Ag migration by the vacancy mechanism in NbC (Fm-3m) (on Nb's site, paired with a vacancy of Nb) was studied in optB86b-vdW on r²SCAN geometries (remark: not checked against measurements; the host rearranges differently round the pair and the lone vacancy), where its solute-vacancy binding energy (positive if they attract) equals 0.24 eV.